With DFT (r2SCAN), we obtain for a dilute Te solute in Zr₂V₂C₃ in C2/m a heat of solution of tellurium on the carbon sublattice of 4.72 eV, a ΔH_sol(Te on C site) at saturation of 6.20 eV and a relaxation volume of Te on the C site of 18.7 Å³.

With DFT (r2SCAN), we obtain for a dilute Te solute in Ti2V3C4 in C2/m a heat of solution of tellurium on the carbon sublattice of 5.99 eV, a ΔH_sol(Te on C site) at saturation of 6.83 eV and a relaxation volume of Te on the C site of 21.3 Å³.